Formula  Symmetry  Case  Method  Remark  Nitrogen-14 hyperfine interaction tensor eigenvalue closest to zero [MHz]  Intermediate-magnitude principal value of the ¹⁴N hyperfine tensor [MHz]  Largest-magnitude principal value of the ¹⁴N hyperfine tensor [MHz]  Core-polarization correction to the ¹⁴N Fermi-contact hyperfine coupling [MHz]
h-BN  P63/mmc  Be on B's site next to Be on B's site, at the measured lattice, charge +1, spin 3/2, about C1 symmetry, nucleus: N with 2 B at 1.45 Å and 1 Be at 1.66 Å, 2.68 Å from the atom with the most spin  HSE  -  0.51  -0.60  22.9  -8.17
β-Si3N4  P63/m  interstitial Ir, charge 0, spin 1/2, about C1 symmetry, nucleus: N with 3 Si at 1.74 to 1.79 Å and 1 Ir at 2.43 Å, 2.43 Å from the atom with the most spin  HSE  -  22.2  22.4  42.2  -6.12
GaN  -  F-Fe pair (Fᵢ–Fe_Ga), charge -1, spin 5/2, about Cs symmetry, nucleus: N with 3 Ga at 1.94 to 1.95 Å and 1 Fe at 1.98 Å, 1.98 Å from the atom with the most spin  HSE  -  3.64  3.75  5.80  -1.13
wurtzite AlN  P63mc  O on N's site next to O on N's site, charge +1, spin 1/2, about Cs symmetry, nucleus: N with 4 Al at 1.88 to 1.89 Å, 1.88 Å from the atom with the most spin  HSE  this charge is never the stable one  25.2  25.5  31.0  -1.25
Si  -  N-S pair (Nᵢ–S_Si), charge 0, spin 1/2, about Cs symmetry, nucleus: N with 3 Si at 1.71 to 1.77 Å, part of the defect, 5.34 Å from the atom with the most spin  HSE  the cell is far too small for this state  0.79  0.83  1.34  -0.14